DFT results

Task: estimate the HSE06 hybrid DFT result for Mo8BS16Br3 in R32, rhombohedral.
Answer: calculated smallest direct gap 2.13 eV

Q: What does HSE06 hybrid DFT give for B4AsP3 in Pmn21, orthorhombic?
A: The calculated smallest direct gap is 1.82 eV and the ρ is 3.64 g/cm^3.